Computed values

[PBEsol + Boltzmann transport with a constant relaxation time] alpha-Ta3Ge, after r2SCAN structural relaxation (remark: the same calculation in r2SCAN missed its lab check on Hall coefficients for a constant mean free path): ordinary Hall coefficient for B ∥ a and ωcτ ≪ 1 at 295 K (RH < 0 for electrons) = 4.77 ×10⁻¹⁰ m³/C, low-field ordinary Hall coeff. (295 K, B ∥ c, n-type negative) = 17.2 ×10⁻¹⁰ m³/C, orientationally averaged weak-field ordinary Hall coefficient at 295 K = 8.93 ×10⁻¹⁰ m³/C